bcc Bi by LDA => bulk modulus K 61 GPa [measured: Bi (trigonal, R-3m): bulk modulus 32.7 GPa (single crystal, 295 K, Reuss value from single-crystal elastic constants)]
Lu3InN4 (I4/mmm) by PBE => hole effective mass mh* harmonically averaged over directions 0.302 m_e
Ti2VMoN2 (Imm2), -1% [010] uniaxial strain by r²SCAN => first-shell Ti bond distance (max.) 2.106 Å, average transverse strain 0.329 %
LiAg2In (Fm-3m), at the lattice parameters of LiAg2Ge by LDA => electronic density of states near the Fermi level (within about 0.2 eV) 0.243 states/eV per atom, ⟨vF⟩ 13.57 10⁵ m/s
Ge3Si3P8 (C2) by PBEsol => crystallographic density Dx 3.478 g/cm³, mean nearest-neighbour (NN) spacing 2.283 Å, a-axis length 11.38 Å, b lattice parameter 8.119 Å, lattice constant c 7.753 Å, conventional unit-cell parameter β 132.8 degrees
Cd2PbGeAs4 (I-4) by PET-OMat-S (machine-learned potential) => Hill-averaged shear modulus GH 19.48 GPa, Young's modulus (Voigt–Reuss–Hill average) 51.03 GPa, C11 60.35 GPa, C12 36.54 GPa, C13 36.92 GPa, C33 61.04 GPa
Sr2AsF (P4/mmm), biaxial ε∥ = -2%, (001) plane by LDA => V/N 23.8 Å³ per atom
Zn3Au3GaSb (R3m) by PBE => electronic density of states near the Fermi level (within about 0.2 eV) 0.322 states/eV per atom